DFT results

Calculations on Zr2AgAl in P4/mmm (+1% uniaxial strain along [110]) with r²SCAN yield a mean atomic volume of 19.4 Å3/atom.
With HSE, we obtain for Ag2In2SSe3 in C2 a lattice parameter a of 13.18 Å, a lattice parameter b of 6.131 Å, a c of 6.076 Å, a density ρ of 5.421 g cm⁻³, a mean nearest-neighbour (NN) spacing of 2.550 Å and a lattice angle β of the conventional cell of 117.0 °.